{"compound": "yttrium(III) nitride (YN)", "space_group": "#216", "system": "neutral N self-interstitial, 32-atom cell, Y-rich", "method": "SevenNet-0 (machine-learned potential)", "defect formation energy [eV]": 4.5}
{"compound": "InGaNAs", "space_group": "#156", "system": "neutral interstitial Cu atom, 36-atom cell, from the pure elements", "method": "DFT (LDA)", "remark": "doubtful: it includes the strain energy of another functional's geometry", "defect formation energy [eV]": 1.8}
{"compound": "GeSiO4", "space_group": "C2", "system": "neutral O vacancy (site 3 of 5), 36-atom cell, from the pure elements", "method": "r²SCAN+D3(BJ)", "remark": "doubtful: it includes the strain energy of another functional's geometry", "defect formation energy [eV]": 4.1}
{"compound": "MgCdZnO3", "space_group": "#8", "system": "neutral Mg antisite on the Zn site, under +1% of biaxial strain in the (11-20) plane, 24-atom cell, from the pure elements", "method": "DFT-PBEsol", "defect formation energy [eV]": -2.8}
{"compound": "NbMoN2", "space_group": "P-6m2", "system": "neutral Nb vacancy, 36-atom cell, from the pure elements", "method": "SevenNet-l3i5 (machine-learned potential)", "defect formation energy [eV]": 0.1}
{"compound": "lautite (CuAsS)", "system": "neutral Cu antisite on the S site, 24-atom cell, from the pure elements", "method": "PET-OMAD-S (machine-learned potential)", "defect formation energy [eV]": 2.6}
{"compound": "SnSi3C4", "space_group": "#156", "system": "neutral Sn vacancy defect, under -1.5% of biaxial strain in the (0001) plane (on the ordered crystal's own axes), 32-atom cell, from the pure elements", "method": "DFT-PBEsol", "defect formation energy [eV]": 3.8}
{"compound": "NbMoCr2Al2C2", "space_group": "#156", "system": "neutral Mo vacancy defect, 32-atom cell, from the pure elements", "method": "PET-OMAD-S (machine-learned potential)", "defect formation energy [eV]": 2.3}